LAK predicts that Ni₅P₃Sr [Cmcm] (r2SCAN-optimized geometry with lattice parameters a < c < b) has a product ρλ of resistivity and mean free path (constant mean free path, along a) of 15.1 ×10⁻¹⁶ Ω m², a product ρλ of resistivity and mean free path (constant mean free path, along b) of 30.0 ×10⁻¹⁶ Ω m², a product ρλ of resistivity and mean free path (constant mean free path, along c) of 24.0 ×10⁻¹⁶ Ω m² and a product ρλ of resistivity and mean free path (constant mean free path, from the conductivity's mean over directions) of 21.3 ×10⁻¹⁶ Ω m².
B2GP-PLYP-D3(BJ)//ωB97X-D3(BJ) predicts that gaseous PBr3 (name: phosphorus tribromide) (remark: not checked against measurements) has an adiabatic ionization energy of 9.26 eV, a vertical electron affinity of 0.32 eV, an adiabatic electron affinity of 1.68 eV and an anion vertical detachment energy of 3.51 eV.
r2SCAN+rVV10 predicts that the reaction Y-O + H2O → Y-OH + H-O of one molecule with one Y-O bond in Y₂Si₂O₇ glass (for a single typical 2.19 Å bond, target Y 7-fold coordinated by O, leaving O attached to 1 Si and 2 Y at 108° and 141° to the bond) (remark: a learned potential made the glass; other bonds change too; the attacked bond doesn't fully break) has a zero-point correction to the transition-state energy (relative to the free gas and the empty glass) of 0.03 eV and a zero-point correction to the reaction energy (from the free gas and the empty glass) of 0.14 eV.
HSE06 (relaxed in HSE06) predicts that the O-site N dopant in low-density a-InGaZnO₄ (5.24 g/cc) (mean value over the sites) (remark: a learned potential made the glass; not checked against measurements, and a related check on crystals missed) has a transition level below conduction band (+1/0) of 1.35 eV, a transition level below conduction band (0/-1) of 0.86 eV, a transition level above valence band (+1/-1) of 1.48 eV, a transition level above valence band (+1/0) of 1.24 eV and a transition level above valence band (0/-1) of 1.72 eV.
ωB97M-V//ωB97X-D3(BJ) predicts that gaseous RuCl2⁺ (quartet, cation of: ruthenium dichloride) has an electronic energy of the sextet relative to the quartet of 0.20 eV.
r2SCAN-D4//ωB97X-D3(BJ) predicts that the gas-phase dissociation HfCl2(OMe) → HfCl2 + OCH3 (remark: not checked against measurements) has a bond dissociation energy at 0 K of 5.31 eV.
transition-state theory on r2SCAN+rVV10 gives the reaction [C6H6N]* + Hf(MeCp)2Me(OMe) → Me* + [C6H6N]Hf(MeCp)2(OMe) (Hf(MeCp)2Me(OMe) = methoxo(methyl)bis(methylcyclopentadienyl)hafnium) at a full inhibitor layer of aniline (bound by aniline + OH* → C6H6N* + H2O; 4.2 per nm²) on OH-terminated amorphous HfO₂ (6.7 OH nm⁻²) (surface cell area 1.19 nm², p = 10 Pa) (remark: not checked against measurements; a higher saddle may lie on the way; from a constrained structure, not a true saddle; one patch of a glass that a learned potential made; with estimated vibrations) a Arrhenius activation energy of the reaction from the adsorbed state (250 °C) of 2.61 eV, a log10 of the prefactor of the reaction from the adsorbed state in s⁻¹ (250 °C) of 10.8, a log10 of the rate constant of the reaction from the adsorbed state in s⁻¹ (250 °C) of -14.3, a log10 of the reverse rate constant in s⁻¹ (250 °C) of -9.9 and a log10 of the reaction probability per collision (250 °C) of -26.4.
HSE06 on r2SCAN geometries predicts that the recoil ejection of SiF from the surface of Si0.5Ge0.5(100)-(2×1), with one H on each dimer atom, then modified (H replaced by F: 3.3 per nm²) (COM kick to SiF along the outward normal, 3 Si-Ge bonds to slab, group's Si at depth 1.52 Å from topmost atom, A_cell = 1.22 nm², T = 0 K) (remark: not checked against measurements) has a frozen-atom removal energy (to take neutral SiF far away with every atom frozen) of 5.91 eV.
B3LYP-D4/C-PCM gives the first intermediate in the aqueous cleavage of the B-O bond of B(OH)2-OB(OH)2 (a cluster model of B2O3) by acid hydrolysis with H3O⁺ (3 further explicit waters, etchant at 1 mol/L, associative path; at this point: adduct) a B-O distance (bond to the leaving group) of 1.434 Å.
r2SCAN+rVV10 gives an unsupported (001) nanosheet comprising 6 cationic layers of t-Hf₀.₅Zr₀.₅O₂ (P42/nmc) (cations ordered in alternating Hf and Zr planes, 4 H₂O added to each face of the 26 Å² surface cell, Miller indices for a 3.6 × 3.6 × 5.2 Å cell) (remark: not checked against measurements; the film left that phase as it relaxed, and what it became depends on the search) an excess energy per surface area (mean of both faces, relative to the crystal and free H2O at 0 K) of -1.245 J/m² and an energy relative to the bulk monoclinic (P21/c) phase and free H2O at 0 K of -237.4 meV per cation.
rev-vdW-DF2 predicts that the reaction of adsorbed AlF with adsorbed H to form adsorbed Al and adsorbed HF on Al-terminated RuAl(100) (remark: this method puts whole depositions too far uphill) has a reaction energy (each species adsorbed separately) of 1.95 eV.
detailed balance with unit sticking on rev-vdW-DF2 gives SiH₃I on Si-terminated C54-TiSi₂(111) (remark: this method missed its lab check on binding energies; a pose with a barely broken bond is lower; some starts fell apart, so it may be short-lived) a log10 of the desorption rate constant in s⁻¹ (200 °C) of 12.0, a log10 of the desorption rate constant in s⁻¹ (300 °C) of 12.5 and a log10 of the desorption rate constant in s⁻¹ (400 °C) of 12.8.